DFT results

- SrAlO3 [Pm-3m]: r2SCAN meta-GGA volume 11.0 Å³/atom